First-principles data

| crystal | system | functional | r_H–O (bond formed during the reaction) [Å] | Mayer bond order of the new H–O bond made by the reaction |
|---|---|---|---|---|
| product complex of the gas-phase protolysis Rh(hfac)(CO)2 + CH3CH(CH3)OH → Rh(CH3CH(CH3)O)(CO)2 + Hhfac | singlet; Hhfac: hexafluoroacetylacetone (enol), hfac: hexafluoroacetylacetonate | ωB97X-D3(BJ) | 1.00 | 0.87 |